First-principles data

compound & system & theory & remark & ¹¹⁹Sn isotropic hyperfine parameter [MHz] & A$_{dip}$(¹¹⁹Sn) (A∥ = A$_{iso}$ + 2A_dip) [MHz] \\
\hline
cassiterite (SnO$_2$) & Si on the Sn site (SiSn), charge +1, spin 1/2, about C2v symmetry, nucleus: Sn with 6 O at 2.06 to 2.09 Å, 4.87 Å from the atom with the most spin, mean of 4 alike & DD-PBE0 on HSE06 geometries & the isotropic part lacks core polarization & 10.1 & -0.58 \\